Computed values

Compound & Space group & Case & Theory & Remark & Result \\
\hline
bare RuAl(110) surface & - & O atom (in Cl3OW; bonded to W, and to Al of the surface) of reacted WOCl4 (split into Cl3OW (on Al and Ru) and Cl (on Al and Ru)), adsorption density 1.00 nm⁻² & PBEsol ΔSCF on r²SCAN+rVV10 geometries & not checked against measurements; other products may be lower & O 1s binding energy plus the adsorbate-free surface's work function minus the 1s binding energy of O bonded to W in gaseous WOCl$_{4}$ -3.61 eV \\
clean molybdenum (110) surface & - & reaction [C4H9O3P]H* + Ru(EtCp)2 → [C4H9O3P]Ru(EtCp)* + EtCpH (Ru(EtCp)2 = bis(ethylcyclopentadienyl)ruthenium) at a full inhibitor layer of butylphosphonic acid (bound by BuPO3H2 → PC4H10O3* + ½ H2; 5.9 per nm²), A = 1.54 nm², P = 10 Pa & transition-state theory on r²SCAN+rVV10 & not checked against measurements; a structure isn't fully relaxed; from a constrained structure, not a true saddle; the final products' energy is unknown; with estimated vibrations & log10 of the net rate per site in s⁻¹ at 150 °C, for this reaction in the absence of competing ones -91.8; log10 of the net rate per site in s⁻¹ at 250 °C, for this reaction in the absence of competing ones -74.5; log10 of the net rate per site in s⁻¹ at 350 °C, for this reaction in the absence of competing ones -62.8 \\
MoAl$_{5}$ & #167 & missing Al atom, crystallographic Al site with multiplicity 18 and Wyckoff letter e & PBEsol + dilute-defect thermodynamics & not checked against measurements & E$_{f}$,eff (low T, stoichiometric composition) 0.93 eV \\
diamond cubic Si & Fd-3m & B on Si's site next to Pt on Si's site, charge 0, spin 1/2, about C3v symmetry, nucleus: Si with 4 Si at 2.35 to 2.37 Å, 6.14 Å from the atom with the most spin, mean of 3 alike & r²SCAN on HSE06 geometries & - & ∫(ρ↑ − ρ↓) dV over the atom's Voronoi cell 0.034 electrons \\